Calculated properties

monoclinic CdCsPO₄ (P2₁) was studied in DFT (r2SCAN), where its elastic shear modulus equals 13.7 GPa, its elastic modulus (E) equals 35.7 GPa, its Poisson's ratio ν equals 0.31, its crystallographic density Dx equals 4.57 g/cm^3, its bulk modulus (K) equals 27.5 GPa and its A^U equals 1.4.

tetragonal Rh₃MnTi₂ (P4/mmm) was studied in DFT (r2SCAN), where its total magnetic moment per atom equals 0.83 μ_B/atom.